Calculated properties

## As4SO3 (P1, #1)
r2SCAN+D3(BJ) results
remark: doubtful: the cell and its end members may not have kept one structure
AsS–AsO mixing energy (C2/m endmembers as reference): 33.02 meV atom⁻¹